First-principles data

With rev-vdW-DF2, we obtain for YSbS3 (space group Pnma, No. 62) a volume per atom of 22.7 Å^3/atom.

With DFT-r2SCAN, we obtain for CaScCF (space group Pmmn, No. 59) a theoretical E_gap of 1.51 eV.

With r2SCAN+rVV10, we obtain for ZrTiWS7 (space group P1) a volume per atom of 19.9 Å^3/atom.

With DFT-PBEsol, we obtain for a (110)-oriented Ca2CoPd2Si surface (space group C2/m, No. 12) (without spin polarization) a surface energy σ of 1.15 J/m².

Calculations on V4O5F7 (space group P1, No. 1) with r2SCAN+U (remark: the magnetic order is undecided) yield a magnetization M of 0.19 Bohr magnetons per atom.

With DFT-HSE06, we obtain for LiInGe2P4 (space group I-4, No. 82) a formation energy of -0.26 eV atom⁻¹.

Calculations on Ru3S5F2 (space group Pca21) with r2SCAN+rVV10 yield a crystal density of 5.70 g/cc, a signed distance to the hull of all other phases (positive above) of 42 meV atom⁻¹, a cohesive energy (E_coh) of 4.72 eV atom⁻¹ and a density of states at the Fermi level of 0.18 per eV per atom.

With r2SCAN+rVV10, we obtain for Hf2SnO5 (space group P-1) a volume per atom of 14.4 Å^3/atom.

Calculations on Ti2TaN2 (space group P-1) with DFT-r2SCAN yield a crystal density of 8.83 g/cc, a signed distance to the hull of all other phases (positive above) of 8 meV atom⁻¹, a cohesive energy (E_coh) of 6.94 eV atom⁻¹ and a density of states at the Fermi level of 0.36 per eV per atom.

Calculations on LiBaCuGeSe4 (space group I-4) with r2SCAN+rVV10 yield a compression modulus of 44 GPa.

Calculations on Cu2Ni2O5 (space group C2/m, No. 12) with r2SCAN+U yield a magnetization M of 0.11 Bohr magnetons per atom.

Calculations on Cs3Fe3(BO3)4 (space group P-43m, No. 215) with r2SCAN+U (remark: the magnetic order is undecided) yield a magnetization M of 0.23 Bohr magnetons per atom.